First-principles data

| Compound | Space group | Case | Method | Remark | Result |
|---|---|---|---|---|---|
| gas-phase dissociative electron attachment e⁻ + GeCl2(OiPr) → GeCl(OiPr) + Cl⁻ | - | - | r2SCAN-D4//ωB97X-D3(BJ) | not checked against measurements | thermochemical threshold energy at 0 K -1.50 eV |
| In-Ga-Zn oxide (amorphous, 1:4:1 metal atomic ratio) | - | O atom (bonded to 1 In and 2 Ga; 3.85 Å from the defect) at interstitial H (charge -1; as H on metal; nearest metals Ga at 1.6 Å, Zn at 2.5 Å, Ga at 2.7 Å, In at 2.9 Å and In at 3.3 Å) | HSE06 on r2SCAN geometries | such values missed their lab check; a learned potential made the glass; usually not the lowest form at this charge | quadrupole coupling C_Q of ¹⁷O 5.81 MHz |
| alpha-ZrSi | Pnma | r2SCAN structure, axes b < c < a | LAK | - | ballistic conductance per area (across the (001) plane) 0.224 ×10¹⁵ S/m²; ballistic conductance per area (across the (100) plane) 0.239 ×10¹⁵ S/m²; ballistic conductance per area (across the (010) plane) 0.246 ×10¹⁵ S/m²; ballistic conductance per area (across the (110) plane) 0.241 ×10¹⁵ S/m²; ballistic conductance per area (across the (101) plane) 0.236 ×10¹⁵ S/m²; ballistic conductance per area (across the (011) plane) 0.244 ×10¹⁵ S/m² |
| AlClF* → AlF* + Cl* on Al/Ni-terminated NiAl(110) | - | - | r2SCAN+rVV10//rev-vdW-DF2 | this method puts whole depositions too far uphill | reaction energy (each species adsorbed separately) 0.54 eV |
| bare Ir(111) | - | reacted RuCp2 (split into C10H8Ru (on Ir) and 2 × H (on Ir)), coverage 0.98 per nm² | r2SCAN on r2SCAN+rVV10 geometries | other products may be lower | work function with the adsorbate 3.38 eV |
| the gas-phase addition OsO4 + CH4 → OsO2(CH3O)(OH) | - | - | PBE0-D3(BJ)//ωB97X-D3(BJ) | not checked against measurements | activation enthalpy at 298 K (from separated reactants, singlet path) 165.0 kJ/mol |
| peroxide defect formed by hole self-trapping (charge state +2) in low-density a-InGaZnO4 (5.24 g/cm³) | - | on atoms within a few Å of an O site at the top of the valence band, originally bonded to Ga at 1.88 Å, Zn at 1.94 Å, In at 2.01 Å, Fermi level at the conduction band minimum, against the perfect film | HISS | a learned potential made the glass; not checked against measurements, and a related check on crystals missed; one site in one model | formation energy (charge +2) 4.63 eV |
| dried a-SiO2 with strained, exposed Si atoms and 1.4 free OH groups per nm² | - | C atom (bonded to 2 C and N) of intact adsorbed aniline, θ = 0.69 nm⁻² | HSE06 ΔSCF on r2SCAN+rVV10 geometries | not checked against measurements; one small patch, and a learned potential made the glass; the surface is metastable, as it has a lower form | core-level C 1s binding-energy shift (relative to C bonded to N and 2 C in gaseous aniline) 0.78 eV |
| Co substituting for Si at the coincidence interface of Si-terminated CoSi2(111) with two sheets of graphene | - | one antisite atom per 1.10 nm², matched at 3:7 surface cells, rotated by 10.9°, graphene strained by 0.1% and 0.1% | RPBE+D4 | the same calculation in r2SCAN missed its lab check; an idealized interface, with no sites tried inside the graphene | Rice-Wang change in the work of separation per antisite atom (negative if embrittling) (antisite atom on the CoSi2 fracture surface) -0.05 eV |
| short-circuited TiN(111)/Hf0.5Zr0.5O2(001)/TiN(111) capacitor with a polar Pca2_1 film and Ti-terminated electrodes | - | 8 cation planes thick, ordered alloy, rock-salt TiN strained to fit the film, abrupt single-domain model, polarization counted from cubic fluorite, with 1/2 O removed for each outermost cation at its top interface, polarized toward the top interface, planes counted from the interface that the polarization points away from | r2SCAN+rVV10 | not checked against measurements; the film became distorted at an interface | mean cation Bader charge in cation plane 1 2.19 e; mean cation Bader charge in cation plane 2 2.67 e; mean cation Bader charge in cation plane 3 2.67 e; mean cation Bader charge in cation plane 4 2.67 e; mean cation Bader charge in cation plane 5 2.67 e; mean cation Bader charge in cation plane 6 2.62 e |
| the gas-phase reaction MoOF4 + HOSiH2OSiH2OH → Mo(OSiH2OSiH2OH)(OH)F4 | - | path: proton relay through the neighboring OH; second reactant: a molecular model of a pair of neighbouring silanols; surface modeled: silica | transition-state theory with Eckart tunneling on ωB97M-V//ωB97X-D3(BJ) | not checked against measurements; the direct proton transfer may be lower | log10 of the reaction probability per collision (100 °C, high-pressure limit) -14.8; log10 of the reaction probability per collision (200 °C, high-pressure limit) -13.2; log10 of the reaction probability per collision (300 °C, high-pressure limit) -12.2; log10 of the reaction probability per collision (400 °C, high-pressure limit) -11.4 |
| BPSG dielectric containing three boron and two phosphorus atoms per 14 silicon atoms (represented by Si28B6P4O75) | - | reaction B-O + H2 → B-H + H-O of one molecule with one B-O bond, for cleavage of one typical 1.35 Å bond between the B under attack (bound to 3 O) and the departing O (bound to 1 B and 1 Si, bond angle 149°) | r2SCAN+rVV10 | this method missed its lab check on reaction energies; the glass is a bond-switching model; the attacked bond doesn't fully break | reaction energy (from the free gas and the empty glass, negative if favourable) 0.72 eV |
| gas-phase DEA reaction TeBr3 + e⁻ → TeBr2⁻ + Br | - | - | r2SCAN-D4//ωB97X-D3(BJ) | not checked against measurements | thermochemical threshold energy at 0 K -1.39 eV |
| Nb on Mo's site in free-standing monolayer 2H-MoS2 | - | - | rev-vdW-DF2 | - | most stable charge with Fermi level in mid gap -1 e |
| Si dangling bond (backed by two N and one O) near the interface of SiO2 on Si3N4 | - | 0.7 Å into the amorphous Si3N4 from interface 2, Fermi level at the VBM of amorphous Si3N4, against H2 molecules | HISS | one site in one model; not checked against measurements | formation energy from the H-passivated site (charge 0) 1.85 eV; formation energy from the H-passivated site (charge -1) 4.87 eV |
| α-Al2O3(0001) (hydroxylated, bridging OH: 15.3 nm⁻²) | - | band of the O-H stretch of hydrogen-bonded OH bonded to two Al (the 4th highest in wavenumber of 4 such; one mode per cell) at the reacting site before the step O-H* + O-MoF5* → (O)2MoF4* + HF (earlier: MoF6 binds at O-H and loses F as HF), cell area 1.4 nm² | r2SCAN+rVV10 | such values missed their lab check in r2SCAN+rVV10 | harmonic wavenumber 3595 cm-1; harmonic wavenumber with D in place of H 2617 cm-1 |